DFT results

L12 ThRh₃ by PBEsol => ρ 13.34 g/cm^3, density of states at the Fermi energy 0.78 per eV per atom
AgCO₂ (disilver oxalate) (No. 12) by r²SCAN+D4 => static k value 8.7
Ti₈RhIn (No. 166) by a learned potential, on a structure that the potential relaxed and DFT didn't => MLIP-relaxed volume (no DFT relaxation) 17.06 Å³ per atom, MLIP formation energy (MLIP-relaxed structure, no DFT relaxation) -0.170 eV per atom, ML-potential decomposition energy (negative if stable, structure relaxed by the potential and not by DFT) 89 meV per atom
HgNbVO₆ (No. 12) by r²SCAN+D4 => static k value 17.2